WMo2 (P-3m1, trigonal), uniaxial [0001] strain of +2.4%, laterally clamped / DFT (PBEsol) / computed band gap Eg 0.00 eV